Computed values

CH<sub>2</sub>CCHC(CH<sub>2</sub>)O* → CH<sub>2</sub>CCHCCH<sub>2</sub>* + O*, Al/Cu-terminated η2-CuAl(001), axes b < c < a
functional: rev-vdW-DF2
remark: this method missed its lab check; a much lower path may exist
forward activation barrier from the adsorbed reactant: 1.54 eV

monoclinic HfO<sub>2</sub>, barium–zirconium complex (Ba<sub>Hf</sub>–Zr<sub>Hf</sub>), charge -2, atom: Ba with 7 O at 2.36 to 2.61 Å, part of the defect
functional: r2SCAN ΔSCF
remark: such values missed their lab check, which had only other elements
Ba 3d XPS chemical shift vs. Ba on the Hf site (q = -2): 0.04 eV
initial-state component of the Ba 3d XPS chemical shift, referenced to barium substituting for hafnium in the -2 charge state: 0.05 eV
final-state relaxation contribution to the Ba 3d BE shift (reference: Ba on the Hf sublattice at charge -2): -0.01 eV